compound	space group	system	experiment	functional	result
L12 titanium trialuminide	-	+1.5% biaxial strain in the (001) plane	unstrained TiAl3 (phase not stated): band gap 0 eV (metallic, no gap)	HSE	calculated band gap 0.00 eV
YTaN2O	Fmmm	on the lattice of LaTaN2O	-	HSE	mean distance to the nearest neighbour 2.137 Å; mean distance from the Y site to its 8 nearest neighbours 2.648 Å
MgNiZn10	Imm2	on the lattice of NiPdZn10	-	r²SCAN	density of states within about 0.4 eV of the Fermi level 0.198 states/eV per atom
Ga4B3N7	R3	-	-	GGA-PBEsol	volume 8.7 Å³/atom